Computed values

A neutral Zn antisite on the Ag site (site 2 of 3) in tetragonal Ag4InSr2Zn3 (space group P-4m2) (30-atom host supercell, chemical potentials taken from the elemental phases) was studied in r2SCAN+SOC (remark: doubtful: it includes the strain energy of another functional's geometry), where its formation energy equals 0.03 eV.

cubic Ca3InO (space group Pm-3m) was studied in HSE06, where its formation energy equals -1.43 eV per atom.

Within PBEsol, monoclinic CuIrS2 (space group P2_1/m) (remark: doubtful) is found to have a hole mass (harmonic mean over directions) of 0.782 m_e.

Within rMS-RPBEl, a Ni-for-Cu substitution in tetragonal AuCuSi2Sr (space group I-4m2) (site fraction 1/5) is found to have a density of states within about 0.4 eV of the Fermi level of 0.365 states/eV per atom.

Mo2SSe3 (space group Pmc21) was studied in rVV10, where its volume equals 20.7 Å³ per atom.

A Zr-for-Ta substitution in cubic CuTa3 (space group Pm-3n) (site fraction 1/24) was studied in HSE06, where its density of states within about 0.4 eV of the Fermi level equals 0.924 states/eV per atom.

Within vdW-DF-C09, a (101) slab of tetragonal Ir2RuW3 (space group P4/mmm) (10.7 Å thin film) is found to have a density of states within about 0.2 eV of the Fermi level of 0.854 states/eV per atom.

A Cu-for-Au substitution in trigonal Au2In2Sn (space group P-3m1) (site fraction 1/12) was studied in r2SCAN, where its lattice constant a equals 4.545 Å, its lattice constant c equals 6.571 Å, its mean distance from the doped site to its 7 nearest neighbours equals 2.776 Å and its change in volume per atom equals -1.230 %.

W substituting for Nb (next to 3 C and 3 N) in TaNb2CN2 (space group P-6m2) (1 in 16) was studied in PBEsol, where its density of states within about 0.4 eV of the Fermi level equals 0.319 states/eV per atom.

Within PBEsol, a Sr-for-Ba substitution in tetragonal Ba2CdO6W (space group I4/m) (site fraction 1/6) is found to have a substitution energy of 0.26 eV.

Within PBEsol, orthorhombic Sn7Y3 (space group Cmmm) is found to have a volume of 25.1 Å³ per atom.

Within PBEsol, rhombohedral BiI6NaTl2 (space group R3) is found to have a shear modulus (Hill average) of 3.01 GPa, a Young's modulus (Hill average) of 8.42 GPa, an elastic constant C11 of 20.44 GPa and an elastic constant C12 of 15.83 GPa.

A Zn-for-Sn substitution (site 3 of 3) in orthorhombic La2MgPt3Sn4 (space group C222) (site fraction 1/12) was studied in PBEsol (remark: doubtful), where its substitution energy equals 0.87 eV.

A Cu-for-Pt substitution in cubic Cs2F6Pt (space group Fm-3m) (site fraction 1/4) was studied in r2SCAN, where its lattice constant a equals 8.988 Å, its mean distance from the doped site to its 6 nearest neighbours equals 1.875 Å and its change in volume per atom equals -0.730 %.

rhombohedral GaInSTe (space group R3m) was studied in PET-MAD-S 1.6+D3(BJ) (machine-learned potential), where its bulk modulus equals 30 GPa.

Within PBEsol, a (311) slab of L12 Fe3Ga (6.5 Å thin film) is found to have a surface energy of 2.55 J/m².

Within PET-MAD-S 1.6 (machine-learned potential), monoclinic S2SbTe3Y6 (space group C2/m) is found to have a shear modulus (Hill average) of 34.94 GPa, a Young's modulus (Hill average) of 89.00 GPa, a Poisson's ratio (Hill average) of 0.274, a longitudinal speed of sound in a polycrystal of 4.421 km/s, a transverse speed of sound in a polycrystal of 2.467 km/s and an elastic Debye temperature of 274.1 K.

A Ru-for-Sn substitution in tetragonal S2Sn (space group I4_1/amd) (site fraction 1/8) was studied in HSE06 (remark: doubtful: the cell isn't fully relaxed), where its calculated widest gap near the Fermi level equals 0.850 eV, its calculated gap between filled and empty levels equals 0.850 eV, its net spin moment of the cell equals 2 μB and its largest spin moment on one atom equals 1.413 μB. When undoped S2Sn (CdI2 type, berndtite, P-3m1) is measured, the band gap is 2.2 eV.

The (110) surface of AuAgIn (space group I4mm) (7.6 Å film) was studied in MVS, where its work function equals 4.41 eV.

tetragonal Ag5Al3 (space group P-4m2) was studied in WC, where its density of states within about 0.4 eV of the Fermi level equals 0.274 states/eV per atom.

Within PBEsol, a (110) slab of rutile F2Mg (13.1 Å thin film) is found to have an ionization energy of 8.93 eV.

Within PBEsol, a Bi-for-Si substitution (6-fold site) in monoclinic Cu4Si4Yb3 (space group C2/m) (site fraction 1/12) (remark: doubtful: two programs disagree under PBEsol) is found to have a density of states within about 0.4 eV of the Fermi level of 3.428 states/eV per atom.

The (11-20) surface of RbAlPH (space group P63mc) (9.9 Å film) was studied in HSE06, where its calculated smallest direct gap equals 2.385 eV.

Within PBEsol, a neutral Ir antisite on the Mg site in monoclinic IrMgZn (space group C2/m) (periodic cell with 36 atoms) is found to have a density of states within about 0.4 eV of the Fermi level of 0.582 states/eV per atom.

Within HSE06, tetragonal CoRh (space group I4_1/amd) is found to have a density of states within about 0.2 eV of the Fermi level of 0.521 states/eV per atom, a spin polarisation near the Fermi level of -56.55 % and a largest spin moment on one atom of 2.266 μB.

A (10-10) slab of hexagonal Cu2Hf3PtZn3 (space group P-62m) (11.8 Å thin film) was studied in r2SCAN, where its work function equals 3.89 eV.

A Mn-for-Mg substitution in cubic MgO2 (space group Pa-3) (site fraction 1/16) was studied in PBEsol, where its net spin moment of the cell equals 5 μB and its largest spin moment on one atom equals 4.183 μB.

melilite-type Be2GeO7Pr2 was studied in MS0 (remark: not the ground state), where its magnetic moment equals 0.33 μB per atom.

Within PBEsol, a Sn-for-Ga substitution in cubic GaIrTiZn (space group F-43m) (site fraction 1/8) is found to have a substitution energy of 1.06 eV.

A (10-10) slab of hexagonal Ga2Ir (space group P-62m) (6.1 Å thin film) was studied in GAM, where its work function equals 4.54 eV.

A Zr-for-La substitution (15-fold site) in monoclinic LaPtSn2 (space group P2_1/m) (site fraction 1/8) was studied in r2SCAN, where its density of states within about 0.4 eV of the Fermi level equals 0.352 states/eV per atom.

A (110) slab of tetragonal CuGa5Ti4 (space group P4/m) (4.4 Å thin film) was studied in r2SCAN, where its work function equals 3.80 eV.